Task: estimate the vdW-DF3-opt1 result for NbAu (space group Cmme).
Answer: cell volume per atom 17.4 Å³/atom

Task: estimate the DFT-LDA result for ZrAuZn2 (space group F-43m).
Answer: cell volume per atom 16.1 Å³/atom

Task: estimate the DFT (PBEsol) result for Ta2NiAl3 (space group P6_3/mmc).
Answer: cell volume per atom 14.5 Å³/atom

Task: estimate the r²SCAN+rVV10 result for Pb4SSe2Te (space group R3m).
Answer: cell volume per atom 29.4 Å³/atom

Q: What does DFT (PBEsol) give for LaZr2Ir2 (space group I4/mmm) (P = 2 GPa)?
A: The cell volume per atom is 21.9 Å³/atom.

Task: estimate the r2SCAN meta-GGA result for Fe6PbSi (space group P4/mmm) (remark: doubtful: it relaxed to a cell whose proportions differ from the given one's by over 8%).
Answer: cell volume per atom 13.1 Å³/atom

Task: estimate the DFT (PBEsol) result for B4PAsSb2 (space group Pmm2) (P = 4 GPa).
Answer: cell volume per atom 14.6 Å³/atom

Q: What does PET-MAD-S 1.6 (machine-learned potential) give for SrGaAlTe2S2 (space group Pnc2)?
A: The cell volume per atom is 28.9 Å³/atom.